First-principles data

formula, symmetry, system, method, remark, result
Sc3SnO, P4/mbm, "(100) surface, 12.3 Å film", r2SCAN, -, average DOS within approximately ±0.2 eV of the Fermi level 0.901 states/eV per atom
rhombohedral MoCu2Cl6, R3, "2D sheet, 2L", MS0, -, average DOS within approximately ±0.2 eV of the Fermi level 0.496 states/eV per atom; DOS spin polarization near EF 99.92 %; largest local spin magnetic moment μ_spin 2.007 μB
tetragonal AuRh2Zr2, P4/mbm, -, r2SCAN+SOC, -, average DOS within approximately ±0.2 eV of the Fermi level 0.659 states/eV per atom
hexagonal AlNiYb, P-62m, -, HSE06, -, average DOS within approximately ±0.2 eV of the Fermi level 0.470 states/eV per atom
hexagonal Al2PAs, P-6m2, "(11-20) facet, 7.3-Å-thick slab", PBEsol, -, average DOS within approximately ±0.2 eV of the Fermi level 0.247 states/eV per atom
Hf2S3, C2/m, "(010) surface, 21.2 Å film", SG4, -, average DOS within approximately ±0.2 eV of the Fermi level 0.340 states/eV per atom
tetragonal AlZn4La5, P4/mmm, "(101) facet, 10.9-Å-thick slab", HSE06, -, average DOS within approximately ±0.2 eV of the Fermi level 0.706 states/eV per atom
tetragonal RuMnLaP2, I-4m2, -, PBEsol, -, average DOS within approximately ±0.2 eV of the Fermi level 0.605 states/eV per atom; polycrystalline shear modulus in the Voigt-Reuss-Hill approximation 78.31 GPa; modulus of elasticity (Hill average) 193.8 GPa; second-order elastic constant C11 286.4 GPa; second-order elastic constant C12 113.2 GPa; second-order elastic constant C13 86.75 GPa
orthorhombic Ru6TaHf5, Immm, "(001) facet, 20.3-Å-thick slab", PBEsol, -, average DOS within approximately ±0.2 eV of the Fermi level 0.444 states/eV per atom
rhombohedral Fe6ScGe4, R-3m, "(0001) facet, 6.5-Å-thick slab", PBEsol, not the ground state, average DOS within approximately ±0.2 eV of the Fermi level 1.181 states/eV per atom; DOS spin polarization near EF -4.43 %; largest local spin magnetic moment μ_spin 2.066 μB
rhombohedral cobalt(II) selenide, R-3m, "2D sheet, 4L", r2SCAN, -, average DOS within approximately ±0.2 eV of the Fermi level 0.876 states/eV per atom
ε-Ti2N, P42/mnm, "(101) surface, 10.2 Å film", HSE06, -, average DOS within approximately ±0.2 eV of the Fermi level 0.583 states/eV per atom
layered LiMoO2, R-3m, "(10-10) surface, 5.6 Å film", PBEsol, -, average DOS within approximately ±0.2 eV of the Fermi level 0.370 states/eV per atom
tetragonal AgRuZrSc, P4mm, "(110) facet, 9.0-Å-thick slab", PBEsol, -, average DOS within approximately ±0.2 eV of the Fermi level 0.733 states/eV per atom
CaRh2Al2, P4/mbm, "(100) surface, 3.7 Å film", PBEsol, -, average DOS within approximately ±0.2 eV of the Fermi level 0.723 states/eV per atom
orthorhombic Sn2IrEu, Cmcm, -, r2SCAN, -, average DOS within approximately ±0.2 eV of the Fermi level 1.011 states/eV per atom; DOS spin polarization near EF 63.95 %; largest local spin magnetic moment μ_spin 6.831 μB